## K2SrNi(NO2)6 (space group Fm-3)
r2SCAN+U results
electron effective mass: 7.60 m_0